Computed values

- C12H14N10O (P-1): r²SCAN+rVV10 electron effective mass at 2° from the b axis 1.7 m₀, effective mass of electrons at an angle of 8° to [10−1] 9.1 m₀, effective mass of electrons at an angle of 26° to [111] 16 m₀
- Ta-V-Mn compound TaV4Mn5 (P4/mmm): DFT-r2SCAN NN V–Mn separation 2.54 Å, NN Ta–Mn separation 2.78 Å
- yttrium hafnium zirconium nitride Y3HfZr2N6 (C2/m): DFT-r2SCAN bulk elastic modulus 218 GPa
- C32H28Cl2CuN4O2 (P-1): r²SCAN+rVV10 mean N Bader volume 11.3 Å3, mean H Bader volume 6.5 Å3, mean Cu Bader volume 11.0 Å3, mean C Bader volume 10.0 Å3, mean O Bader volume 16.6 Å3, mean Cl Bader volume 32.6 Å3
- C8H10O4 (P2_1/c): r²SCAN+rVV10 shifted to the HSE06 gap refractive index for 589 nm light polarised at an angle of 40° to the a-axis 1.61, principal index of refraction at λ = 589 nm with vibration direction 31° from c 2.20, refractive index n_b at 589 nm 2.21
- Ba-Au-In compound BaAu4In4 (P4_2/nmc): DFT-r2SCAN volume-normalized absorption cross section of a small nanosphere in water (400–700 nm) 17 μm²/μm³, volume-normalized absorption cross section of a small nanosphere in water (700–1350 nm) 4.2 μm²/μm³
- lithium silver copper fluoride Li4AgCu3F12 (Im-3): r²SCAN+U bare intraband plasma frequency ħω_p 0.99 eV, lowest plasmon energy ħω_pl 0.69 eV, spectral width of the transmission window above the plasmon 0.67 eV, solar absorptance of an opaque sample 92 %, visible light transmittance of a 10 nm film 92 %, average interband dielectric loss factor ε″ over the 800–2500 nm band 0.40
- barium nickel gold germanide Ba2NiAu6Ge (R-3m): DFT-r2SCAN average volume per atom 24 Å^3/atom
- CaMn(PO4)2 (C2/m): r²SCAN+U bulk elastic modulus 88 GPa
- silver copper zirconium chloride AgCu2ZrCl8 (P-1): r²SCAN+rVV10 effective mass of electrons at an angle of 4° to [011] 5.5 m₀, effective mass of electrons at an angle of 8° to [01−1] 7.6 m₀
- In-Ga-Sn compound InGaSn3 (P2_1/m): DFT-r2SCAN In 5s partial density of states at the Fermi level per eV per In atom 0.13, In 5p partial density of states at the Fermi level per eV per In atom 0.31, Ga 4s partial density of states at the Fermi level per eV per Ga atom 0.13, Ga 4p partial density of states at the Fermi level per eV per Ga atom 0.24, Sn 5s partial density of states at the Fermi level per eV per Sn atom 0.076, Sn 5p partial density of states at the Fermi level per eV per Sn atom 0.38
- RbMgCl3 (rubidium magnesium chloride) (P6_3/mmc): r²SCAN+rVV10 effective mass of holes in the a–b plane 1.6 m₀, hole effective mass along the c axis 2.9 m₀
- Y-Ta-Ga compound YTa2Ga2 (I4/mmm): DFT-r2SCAN ε_2 at 3 eV excluding the intraband (Drude) term 18, ε_2 at 5 eV excluding the intraband (Drude) term 8.6
- TiOF (titanium(III) oxyfluoride) (P2/m): r²SCAN+U mean Ti Bader volume 7.9 Å3, mean O Bader volume 12.8 Å3, mean F Bader volume 12.7 Å3
- indium chromium fluoride InCr2F6 (C2): r²SCAN+U elastic tensor component C46 -3.0 GPa
- BaAu10Sn (Pmmm): DFT-r2SCAN density of states at the Fermi level with spin-orbit coupling 0.38 per eV per atom
- tantalum vanadium phosphide Ta2V3P2 (C2/m): DFT-r2SCAN formation energy per atom -0.8 eV atom⁻¹
- C16H13N3S2 (P21): r²SCAN+rVV10 3p-projected electron count per S site in the occupied bands 3.9, occupied S 3p band centre relative to the VBM -3.39 eV
- La3Au4Zn2 (C2/m): DFT-r2SCAN ρλ product along the least favorable axis 21.5 ×10⁻¹⁶ Ω m²
- yttrium hafnium germanide YHfGe (I4/mmm): DFT-r2SCAN mean atoms-in-molecules (AIM) charge on Y 1.54 e, mean atoms-in-molecules (AIM) charge on Hf 0.64 e, mean atoms-in-molecules (AIM) charge on Ge -2.17 e
- potassium sodium aluminum antimonide K2NaAlSb2 (Ibam): r²SCAN+rVV10 elastic tensor component C44 9.5 GPa, elastic tensor component C55 20.6 GPa, elastic tensor component C66 11.2 GPa
- LiFe(SeO4)2 (C2/m): r²SCAN+U hull distance 6 meV per atom, mass density 3.96 g cm⁻³
- Y-Cu-In-Ga compound Y2Cu3InGa4 (P-4m2): DFT-r2SCAN CIELAB lightness L* 77, a* coordinate in CIELAB color space 0.00, b* 2, CIELAB chroma 2
- C28H29NO5 (P1): r²SCAN+rVV10 2p-projected electron count per C site in the occupied bands 2.7, occupied C 2p band centre relative to the VBM -5.37 eV, 1s-projected electron count per H site in the occupied bands 0.7, occupied H 1s band centre relative to the VBM -6.00 eV, 2p-projected electron count per O site in the occupied bands 4.3, occupied O 2p band centre relative to the VBM -4.61 eV